Co3NiRu4 (space group Im-3m) by PBEsol → average volume per atom 12 Å^3/atom